DFT results

Q: What does DD-RSH-CAM give for Ge-site Rh (RhGe) in ordered GeSe₀.₂₅S₀.₇₅ (P1̄, #2) (ordered alloy, Wyckoff position 2i with 2 S and 1 Se neighbors at an average distance of 2.48 Å)?
A: The distance between Rh and its nearest neighbor S in the -3 charge state is 2.30 Å and the displacement of Rh from the lattice site in charge state -3 is 1.02 Å.